{"formula": "TaP", "sg": "I41md", "xc": "MACE-MPA-0 (machine-learned potential)", "volume [Å³/atom]": 16}
{"formula": "CrTe", "sg": "I-4m2", "xc": "LDA", "remark": "not the ground state", "net magnetic moment [μB/atom]": 0.0, "expt.": "CrTe (P63/mmc): saturation moment per atom = 1.25 μB (0 K)"}
{"formula": "ordered PbS0.5Te0.5", "sg": "R-3m", "xc": "GGA-PBEsol", "bulk modulus [GPa]": 52}
{"formula": "AgC2N3", "sg": "Cmcm", "case": "-1% uniaxial deformation along [001]", "xc": "TPSSh", "calculated smallest direct gap [eV]": 4.146}
{"formula": "CdPd2Y3", "sg": "P4/mmm", "xc": "SevenNet-0 (machine-learned potential)", "bulk modulus [GPa]": 72}
{"formula": "ZnAlAsSe", "sg": "R3m", "xc": "GGA-PBEsol", "lowest optical phonon at the zone centre (negative if imaginary) [cm⁻¹]": 60.62}
{"formula": "Ag2InYBa2S2Se4", "sg": "C2/m", "case": "-0.75% uniaxial deformation along [100]", "xc": "r²SCAN", "hole mass (harmonic mean over directions) [m_e]": 0.477, "energy relative to the unstrained cell [meV/atom]": 0.252, "uniaxial stress, positive in tension [GPa]": -0.423}
{"formula": "murdochite-type MnMg6O8", "xc": "GGA-PBEsol", "shear modulus (Hill average) [GPa]": 107.7, "Young's modulus (Hill average) [GPa]": 259.9, "elastic constant C11 [GPa]": 274.6, "elastic constant C12 [GPa]": 84.31, "elastic constant C44 [GPa]": 116.9, "largest spin moment on one atom [μB]": 2.749}